First-principles data

[r2SCAN on r2SCAN+rVV10 geometries] organosilicate glass (SiCOH) with one methyl group to each Si (modelled as Si22C22O33H66), one NO molecule, at one cell's bottleneck, centred 1.68 Å from the nearest atom of the undisturbed glass, closest contact O to H 2.50 Å (remark: not checked against measurements; the glass is a bond-switching model; the search can miss sites where the gas takes an electron or reacts; what the saddle joins is unconfirmed; one of the path's saddles is unconfirmed, so the barrier may be too low; a lower path may be missing; the top is approximate, as no saddle converged): permeation barrier (highest point on the lowest-barrier path through the glass, relative to the free gas) = 0.24 eV, activation energy for diffusion, from the most stable site to the top of the easiest path through the glass = 0.34 eV
[rev-vdW-DF2 on r2SCAN+rVV10 geometries] normal-density amorphous SiO2 generated by bond switching, one NO molecule, at one cell's bottleneck, in a ring of 7 Si and 7 O atoms, centred 2.3 Å from the nearest atom of the undisturbed glass, closest contact N to O 2.52 Å (remark: not checked against measurements; the glass is a bond-switching model; the search can miss sites where the gas takes an electron or reacts): permeation barrier (highest point on the lowest-barrier path through the glass, relative to the free gas) = 0.80 eV, activation energy for diffusion, from the most stable site to the top of the easiest path through the glass = 1.10 eV
[r2SCAN+rVV10] non-crystalline Y2Si2O7, one H2O molecule, at one cell's bottleneck, in a ring of 3 Y, 3 Si and 6 O atoms, centred 1.67 Å from the nearest atom of the undisturbed glass, closest contact H to O 1.72 Å (remark: not checked against measurements; a learned potential made the glass; for the intact gas, which may also react with the glass; a lower path may be missing): permeation barrier (highest point on the lowest-barrier path through the glass, relative to the free gas) = 1.22 eV, activation energy for diffusion, from the most stable site to the top of the easiest path through the glass = 2.96 eV, change in the permeation barrier due to zero-point motion = 0.13 eV
[r2SCAN+rVV10] non-crystalline Ga2O3, one Ne atom, at one cell's bottleneck, in a ring of 4 Ga and 4 O atoms, centred 1.59 Å from the nearest atom of the undisturbed glass, closest contact Ne to O 2.20 Å (remark: not checked against measurements; a learned potential made the glass): permeation barrier (highest point on the lowest-barrier path through the glass, relative to the free gas) = 2.34 eV, activation energy for diffusion, from the most stable site to the top of the easiest path through the glass = 2.29 eV, change in the permeation barrier due to zero-point motion = 0.05 eV